Calculated properties

At the HSE06 hybrid DFT level, H at an interstitial site (H_{i}) in m-HfO2 (charge 0, spin 1/2, about C1 symmetry, nucleus: O with 1 H at 1.80 Å and 3 Hf at 2.07 to 2.15 Å, 1.8 Å from the atom with the most spin) (remark: this charge is never the stable one) shows a principal ¹⁷O hyperfine value (smallest in size) of -51.3 MHz, a principal ¹⁷O hyperfine value (middle in size) of -51.8 MHz, a principal ¹⁷O hyperfine value (largest in size) of -121 MHz and a core-polarization part of the isotropic ¹⁷O hyperfine coupling of 18.9 MHz.
According to HSE06 hybrid DFT, the Ga-vacancy pair (Ga_{Zn}–V_{Zn}) in wurtzite ZnO [P63mc] (charge 0, spin 1/2, about C1 symmetry, nucleus: O with 4 Zn at 1.96 to 1.99 Å, 3.01 Å from the atom with the most spin, the higher in isotropic coupling's size of 2 such) has a principal ¹⁷O hyperfine value (smallest in size) of 1.45 MHz, a principal ¹⁷O hyperfine value (middle in size) of 1.52 MHz, a principal ¹⁷O hyperfine value (largest in size) of -15.8 MHz and a core-polarization part of the isotropic ¹⁷O hyperfine coupling of 4.79 MHz.
At the HSE06 hybrid DFT level, Li at an interstitial site (Li_{i}) in α-quartz SiO2 (charge 0, spin 1/2, about C1 symmetry, nucleus: O with 2 Si at 1.61 to 1.63 Å, 3.29 Å from the atom with the most spin) (remark: this charge is never the stable one; its structure isn't quite that of the measured centre) shows a principal ¹⁷O hyperfine value (smallest in size) of -12.1 MHz, a principal ¹⁷O hyperfine value (middle in size) of -12.3 MHz, a principal ¹⁷O hyperfine value (largest in size) of -18.4 MHz and a core-polarization part of the isotropic ¹⁷O hyperfine coupling of 1.18 MHz.
According to HSE06 hybrid DFT, the Hf-O pair (Hf_{In}–O_{i}) in ZnGaInO4 [P2/m] (Ga and Zn ordered in rows, charge +2, spin 1/2, on the In site with 6 O at a mean 2.19 Å, about Cs symmetry, nucleus: O with 1 O at 1.32 Å and 2 In at 2.26 to 2.27 Å, part of the defect, 1.32 Å from the atom with the most spin) has a principal ¹⁷O hyperfine value (smallest in size) of 36.5 MHz, a principal ¹⁷O hyperfine value (middle in size) of 40.2 MHz, a principal ¹⁷O hyperfine value (largest in size) of -172 MHz and a core-polarization part of the isotropic ¹⁷O hyperfine coupling of 56.7 MHz.